Task: estimate the r²SCAN+rVV10 result for HBr adsorbed on bare Si(100), with buckled dimers (p(2×2)) (coverage 0.85 per nm², reacted: split into Br (on Si) and H (on Si), 1 Br-H bond opened).
Answer: nonlocal dispersion contribution to the adsorption energy -0.12 eV

Task: estimate the scalar-relativistic LDA result for a single gas-phase pair of neutral As and Nb atoms (lowest electronic state found, relative to the separated-atom limit) (remark: not checked against measurements).
Answer: pair interaction energy at an interatomic distance of 2.2 Å -4.790 eV

Task: estimate the r2SCAN result for near-interfacial V_O in an amorphous SiO$_{2}$/InGaZnO$_{4}$ bilayer, both layers amorphous (1.3 Å into the amorphous InGaZnO4 from interface 1, total charge +1, reaction: H in the O vacancy → the vacancy + H on a nearby anion) (remark: one path at one site in one model; the products have a lower arrangement; only H's modes are counted; not checked against measurements).
Answer: ΔZPE of the forward barrier for H -0.069 eV, zero-point energy correction to the forward activation energy, with deuterium -0.049 eV, ZPVE correction to the reverse reaction barrier with H -0.171 eV, ZPE correction to the reverse activation energy (D) -0.121 eV, ZPE correction to ΔE$_{rxn}$ with ordinary hydrogen (protium) 0.101 eV and zero-point vibrational energy (ZPVE) correction to the energy of reaction, deuterium case 0.072 eV

Task: estimate the ωB97X-D3(BJ) result for gaseous PF2Br⁻ (doublet, anion of: bromodifluorophosphine).
Answer: ZPE 0.135 eV